We ran r2SCAN+rVV10 on Rb2AgPSe4 [P-1] and found that its effective mass of holes in the b direction is 0.74 m_0, its hole effective mass at 17° from the normal to the bc plane is 3.1 m_0 and its hole effective mass mh* at 5° from the (001) normal is 5.8 m_0.

When PaBr2Cl2 [#65] is calculated with r2SCAN+rVV10, the c-axis hole mass mh,c is 2.9 m_0.

We ran r2SCAN+rVV10 on C11H15NO7S2V [#2] and found that its hole effective mass along a is 13 m_0.

We ran r2SCAN+U on Sr5Co2F16 [Ccce] and found that its hole effective mass along a is 14 m_0.

When AgPdBr4 [#15] is calculated with r2SCAN+rVV10, the effective mass of holes in the b direction is 1.0 m_0, the hole effective mass at 14° from the normal to the bc plane is 1.6 m_0 and the mh at 14° to [001] is 2.7 m_0.

When RuIrF6 [#149] is calculated with r2SCAN, the in-plane (ab) hole effective mass is 6.5 m_0 and the c-axis hole mass mh,c is 7.7 m_0.

We ran r2SCAN on Sr3Pb(CO3)4 [#155] and found that its in-plane (ab) hole effective mass is 4.2 m_0 and its c-axis hole mass mh,c is 4.8 m_0.

We ran r2SCAN+rVV10 on CrSiSe3 [R-3] and found that its in-plane (ab) hole effective mass is 0.51 m_0 and its c-axis hole mass mh,c is 15 m_0.

We ran r2SCAN+rVV10 on Hf2TiS6 [C2/m] and found that its hole effective mass along [10−1] is 0.30 m_0, its hole mass 25° off [101] is 2.3 m_0 and its effective mass of holes in the b direction is 2.3 m_0.

When Ba2ThS4 [#55] is calculated with r2SCAN+rVV10, the effective mass of holes in the b direction is 1.8 m_0, the c-axis hole mass mh,c is 2.5 m_0 and the hole effective mass along a is 3.1 m_0.

When ZnMnO3 [R-3] is calculated with r2SCAN+U, the in-plane (ab) hole effective mass is 2.9 m_0 and the c-axis hole mass mh,c is 2.8 m_0.

We ran r2SCAN+rVV10 on Cs2CdNp2Se6 [#12] and found that its hole effective mass along a is 1.2 m_0, its effective mass of holes in the b direction is 11 m_0 and its effective mass of holes along c* is 27 m_0.

When Li4SnVO6 [C2] is calculated with r2SCAN+U, the hole mass 3° off [101] is 3.8 m_0, the effective mass of holes in the b direction is 11 m_0 and the hole mass 4° off [10−1] is 24 m_0.

We ran r2SCAN+rVV10 on KAgHgSe2 [#12] and found that its effective mass of holes in the b direction is 0.14 m_0, its hole effective mass at 2° from the normal to the bc plane is 2.5 m_0 and its mh at 2° to [001] is 15 m_0.

When Cs3PO4 [Pnma] is calculated with r2SCAN, the effective mass of holes in the b direction is 4.1 m_0, the c-axis hole mass mh,c is 12 m_0 and the hole effective mass along a is 14 m_0.

We ran r2SCAN+rVV10 on C7H5FN2S [#14] and found that its effective mass of holes in the b direction is 2.2 m_0, its hole effective mass at 11° from the a axis is 5.9 m_0 and its hole effective mass mh* at 11° from the (001) normal is 31 m_0.

When Fr3KTe2O8 [#164] is calculated with r2SCAN, the in-plane (ab) hole effective mass is 11 m_0 and the c-axis hole mass mh,c is 4.0 m_0.

We ran r2SCAN+rVV10 on C17H16O5 [#2] and found that its hole mass 8° off [110] is 15 m_0, its hole effective mass mh* at 19° from the (001) normal is 22 m_0 and its hole mass 18° off [1−10] is 48 m_0.

We ran r2SCAN+rVV10 on RbPbIBr2 [P4/mbm] and found that its in-plane (ab) hole effective mass is 0.37 m_0 and its c-axis hole mass mh,c is 0.16 m_0.

We ran r2SCAN+rVV10 on C11H16O8 [P21] and found that its hole effective mass along a is 3.9 m_0 and its effective mass of holes in the b direction is 5.4 m_0.

We ran r2SCAN+rVV10 on CsCdHSe2 [Cmme] and found that its effective mass of holes in the b direction is 0.71 m_0, its c-axis hole mass mh,c is 1.1 m_0 and its hole effective mass along a is 2.2 m_0.

When C22H16N2O14 [#2] is calculated with r2SCAN+rVV10, the hole mass 15° off [111] is 13 m_0 and the hole mass 19° off [1−10] is 25 m_0.

When AgScZrS4 [#74] is calculated with r2SCAN, the hole effective mass along a is 0.40 m_0, the c-axis hole mass mh,c is 0.70 m_0 and the effective mass of holes in the b direction is 1.4 m_0.

We ran r2SCAN on La2CuIrO6 [#12] and found that its mh at 6° to [001] is 4.4 m_0, its effective mass of holes in the b direction is 4.5 m_0 and its hole effective mass at 6° from the normal to the bc plane is 21 m_0.

When K2YBiTe4 [P2/m] is calculated with r2SCAN+rVV10, the effective mass of holes in the b direction is 0.38 m_0, the hole effective mass at 6° from the a axis is 2.3 m_0 and the hole effective mass mh* at 6° from the (001) normal is 4.7 m_0.

When EuGe2I6 [#12] is calculated with r2SCAN+rVV10, the effective mass of holes in the b direction is 4.5 m_0.

We ran r2SCAN+rVV10 on C10H18O4Pb [#2] and found that its effective mass of holes in the b direction is 1.1 m_0 and its hole effective mass along a is 32 m_0.

We ran r2SCAN on AgSc(SO4)2 [#12] and found that its hole effective mass mh* at 20° from the (001) normal is 3.2 m_0, its hole effective mass at 20° from the a axis is 8.1 m_0 and its effective mass of holes in the b direction is 10 m_0.

We ran r2SCAN+rVV10 on Tl4PuS4 [#12] and found that its hole effective mass at 4° from the a axis is 0.62 m_0, its effective mass of holes in the b direction is 0.77 m_0 and its hole effective mass mh* at 4° from the (001) normal is 5.8 m_0.

When CeHPo [#187] is calculated with r2SCAN, the in-plane (ab) hole effective mass is 28 m_0 and the c-axis hole mass mh,c is 4.5 m_0.

When kieserite-type CoSeO4·H2O is calculated with r2SCAN+U, the mh at 7° to [001] is 9.8 m_0, the effective mass of holes in the b direction is 14 m_0 and the hole effective mass at 7° from the normal to the bc plane is 45 m_0.

We ran r2SCAN on TlAl3(BO3)4 [#155] and found that its in-plane (ab) hole effective mass is 5.5 m_0.